HSE gives chlorine replacing arsenic (Cl$_{As}$) in cubic GaAs (net magnetization 1 μB (q = +1), 0 μB (q = 0)) (remark: one charge is never the lowest (negative U); one vibration describes it poorly; from an extrapolated curve; such values missed their lab check) a Huang Rhys factor (charge +1, from the geometry of charge 0) of 100.
DD-r2SCAN gives a nitrogen-on-boron antisite (N$_{B}$) in h-BN (net magnetization 0 μB (q = 0), 1 μB (q = -1)) (remark: a lower electronic state was found; the same atoms are lower as another defect; one vibration describes it poorly; such values missed their lab check) a Huang Rhys factor (charge 0, from the geometry of charge -1) of 36, an effective phonon energy (charge 0, along the 0/-1 configuration coordinate) of 69 meV, an effective phonon energy (charge -1, along the 0/-1 configuration coordinate) of 36 meV and an emission width at 0 K (hole capture at charge -1) of 0.60 eV.
HISS gives Ca on Al's site next to interstitial H in wurtzite AlN (P63mc) (net spin 0 μB at charge 0 and 1 μB at charge -1, in a metastable form at charge -1) (remark: one charge is never the lowest (negative U); one vibration describes it poorly; from an extrapolated curve; such values missed their lab check) a Huang Rhys factor (charge -1, from the geometry of charge 0) of 25.
HISS predicts that hydrogen in an interstitial position adjacent to vanadium replacing silicon in 4H-SiC (at the h site of Si, total magnetic moment 2 μ_B for q = 0 and 1 μ_B for q = -1, metastable configuration for q = 0) (remark: a lower electronic state was found; one vibration describes it poorly; such values missed their lab check) has a Huang Rhys factor (charge 0, from the geometry of charge -1) of 24, an effective phonon energy (charge 0, along the 0/-1 configuration coordinate) of 89 meV, a Huang Rhys factor (charge -1, from the geometry of charge 0) of 15 and an effective phonon energy (charge -1, along the 0/-1 configuration coordinate) of 90 meV.
r²SCAN predicts that magnesium replacing germanium (Mg$_{Ge}$) in α-quartz GeO$_{2}$ (P3$_{1}$21) (total spin moment of 0 μB in the 0 charge state and 1 μB in the -1 charge state, with a metastable structure in the 0 charge state) (remark: it has rearranged away from the named sites; a lower electronic state was found; one vibration describes it poorly; from an extrapolated curve; such values missed their lab check) has a Huang Rhys factor (charge -1, from the geometry of charge 0) of 210.
HSE gives a lithium–carbon defect pair (Li$_{i}$–C$_{O}$) in alpha-quartz SiO$_{2}$ (P3$_{2}$21) (total spin moment of 1 μB in the +2 charge state and 2 μB in the +1 charge state, with a metastable structure in the +2 charge state) (remark: one charge is never the lowest (negative U); it has rearranged away from the named sites; the pair isn't bound at some charges; one vibration describes it poorly; such values missed their lab check) a Huang Rhys factor (charge +2, from the geometry of charge +1) of 48, an effective phonon energy (charge +2, along the +2/+1 configuration coordinate) of 27 meV, a Huang Rhys factor (charge +1, from the geometry of charge +2) of 28, an effective phonon energy (charge +1, along the +2/+1 configuration coordinate) of 30 meV and an emission width at 0 K (electron capture at charge +2) of 0.53 eV.
HISS gives a silicon–silicon defect pair (Si$_{Hf}$–Si$_{Hf}$) in monoclinic HfO$_{2}$ (P2$_{1}$/c) (total spin moment of 0 μB in the -2 charge state and 1 μB in the -3 charge state, with a metastable structure in the -2 charge state) (remark: a lower electronic state was found; one charge is never the lowest (negative U); the pair isn't bound at some charges; one vibration describes it poorly; such values missed their lab check) a Huang Rhys factor (charge -2, from the geometry of charge -3) of 56, an effective phonon energy (charge -2, along the -2/-3 configuration coordinate) of 43 meV and an effective phonon energy (charge -3, along the -2/-3 configuration coordinate) of 33 meV.
HSE gives nitrogen replacing oxygen (N$_{O}$) in anatase TiO$_{2}$ (total spin moment of 1 μB in the +4 charge state and 2 μB in the +3 charge state, with a metastable structure in the +4 charge state) (remark: it has rearranged away from the named sites; one charge is never the lowest (negative U); one vibration describes it poorly; such values missed their lab check) a Huang Rhys factor (charge +4, from the geometry of charge +3) of 27, an effective phonon energy (charge +4, along the +4/+3 configuration coordinate) of 86 meV and an effective phonon energy (charge +3, along the +4/+3 configuration coordinate) of 36 meV.
HSE predicts that a vacancy–copper defect pair (Vac$_{O}$–Cu$_{Zn}$) in wurtzite ZnO (net magnetization 0 μB (q = +1), 1 μB (q = 0)) (remark: a lower electronic state was found; one charge is never the lowest (negative U); one vibration describes it poorly; from an extrapolated curve; such values missed their lab check) has a Huang Rhys factor (charge 0, from the geometry of charge +1) of 65.
HISS gives sulfur replacing oxygen (S$_{O}$) in β-Ga$_{2}$O$_{3}$ (O site with Ga coordination number 3 and average bond distance 1.91 Å, supercell moment 0 μB for charge +2, 1 μB for charge +1) (remark: a lower electronic state was found; one charge is never the lowest (negative U); one vibration describes it poorly; from an extrapolated curve; such values missed their lab check) a Huang Rhys factor (charge +1, from the geometry of charge +2) of 74.